Simulation summary

At the r2SCAN level, an O atom (bonded to 1 In, 1 Ga and 1 Zn; 3.26 Å from the defect) at an O vacancy (charge 0; the missing O was bonded to 3 In and 1 Ga; nearest metals In at 1.7 Å, In at 2.2 Å, Ga at 2.2 Å, In at 2.3 Å and Ga at 3.5 Å) in InGaZnO4 with an amorphous structure (remark: not checked against measurements; a learned potential made the glass; it may ionize in a larger cell; with the core hole its sign may differ) shows an initial-state O 1s core-level binding energy shift relative to the O average in the defect-free film of -0.12 eV and an initial-state O 1s core-level binding energy shift relative to the same atom in the defect-free structure of 0.07 eV.